DFT results

## SrNiCuSi (space group P63mc)
MACE-MPA-0 (machine-learned potential) results
G_VRH: 32.43 GPa
E_VRH: 83.30 GPa
stiffness matrix element C11: 168.1 GPa
stiffness matrix element C12: 62.99 GPa
stiffness matrix element C13: 17.50 GPa
stiffness matrix element C33: 91.03 GPa